Crystal, Symmetry, System, Method, Result
S2Te2TiW, No. 187, -, rVV10, min. optical phonon freq. at Γ (imag. as negative) 29.65 1/cm
Ag2GeLa2Mg2Si3, No. 5, -, GGA-PBEsol, min. optical phonon freq. at Γ (imag. as negative) 82.62 1/cm
Ta5V, No. 65, -, GGA-PBEsol, min. optical phonon freq. at Γ (imag. as negative) 81.29 1/cm
S4SnThTl2, No. 10, -, PET-MAD-S 1.6 (machine-learned potential), min. optical phonon freq. at Γ (imag. as negative) 23.34 1/cm
ordered Cd0.75Zn0.25Se, No. 38, +1.2% shear strain between [010] and [100], GGA-PBEsol, min. optical phonon freq. at Γ (imag. as negative) 32.80 1/cm
Au3BiTe4, No. 12, -, PET-OMAD-S (machine-learned potential), min. optical phonon freq. at Γ (imag. as negative) -37.44 1/cm
BeCd3Se2Te2, No. 25, -, HSE12s, min. optical phonon freq. at Γ (imag. as negative) 33.40 1/cm
GePbSe2Sn2Te2, No. 6, "+1.6% biaxial strain in the (001) plane, other dimensions held", r2SCAN+rVV10, min. optical phonon freq. at Γ (imag. as negative) 23.42 1/cm
PtRu2, No. 187, -, HSE06, min. optical phonon freq. at Γ (imag. as negative) 59.50 1/cm
L12 Rh3V, -, -, PET-MAD-S 1.6 (machine-learned potential), min. optical phonon freq. at Γ (imag. as negative) 148.3 1/cm
FeIr2Al3, P4/mmm, -, BEEF-vdW, min. optical phonon freq. at Γ (imag. as negative) 95.00 1/cm
Al5Rh3, No. 42, -, GGA-PBEsol, min. optical phonon freq. at Γ (imag. as negative) -52.72 1/cm
AlO3Y, No. 167, +1.2% biaxial strain in the (0001) plane, r²SCAN, min. optical phonon freq. at Γ (imag. as negative) 63.70 1/cm
LaPt2Y, No. 38, +0.8% biaxial strain in the (001) plane, MACE-MPA-0 (machine-learned potential), min. optical phonon freq. at Γ (imag. as negative) 62.11 1/cm
ordered AlP0.4As0.6, No. 119, +1% biaxial strain in the (110) plane, GGA-PBEsol, min. optical phonon freq. at Γ (imag. as negative) 74.49 1/cm; average high-frequency dielectric constant 9.054; orientationally averaged refractive index in the long-wavelength limit 3.009
InO4Ta, No. 12, +1.5% uniaxial strain along [010], GGA-PBEsol, min. optical phonon freq. at Γ (imag. as negative) 58.75 1/cm; average high-frequency dielectric constant 4.281; orientationally averaged refractive index in the long-wavelength limit 2.069